1. La₂(CN₂)NCl in Cmmm: r²SCAN shifted to the HSE06 gap photon energy hν at the 1 per micron onset of direct absorption 3.54 eV, calculated blueshift of the absorption onset from the bandgap 0.80 eV, photon energy hν at the 10 per micron onset of direct absorption 4.33 eV, α at 589 nm (direct transitions only) 0.00 per μm, theoretical maximum power conversion efficiency of a 0.5 μm thick solar cell from direct absorption 0.8 %
2. C₁₈H₁₀Br₂N₂O₂S in C2/c: r²SCAN+rVV10 shifted to the HSE06 gap photon energy hν at the 1 per micron onset of direct absorption 3.17 eV, calculated blueshift of the absorption onset from the bandgap 0.02 eV, photon energy hν at the 10 per micron onset of direct absorption 3.29 eV, α at 589 nm (direct transitions only) 0.00 per μm, theoretical maximum power conversion efficiency of a 0.5 μm thick solar cell from direct absorption 3.0 %
3. Li₂CaGeO₄ in I4̄2m: r²SCAN shifted to the HSE06 gap photon energy hν at the 1 per micron onset of direct absorption 6.26 eV, calculated blueshift of the absorption onset from the bandgap 0.08 eV, photon energy hν at the 10 per micron onset of direct absorption 6.71 eV, α at 589 nm (direct transitions only) 0.00 per μm, theoretical maximum power conversion efficiency of a 0.5 μm thick solar cell from direct absorption 0.0 %
4. C₁₀H₁₄O₂ in Cc: r²SCAN+rVV10 shifted to the HSE06 gap photon energy hν at the 1 per micron onset of direct absorption 6.07 eV, calculated blueshift of the absorption onset from the bandgap 0.06 eV, photon energy hν at the 10 per micron onset of direct absorption 6.13 eV, α at 589 nm (direct transitions only) 0.00 per μm, theoretical maximum power conversion efficiency of a 0.5 μm thick solar cell from direct absorption 0.0 %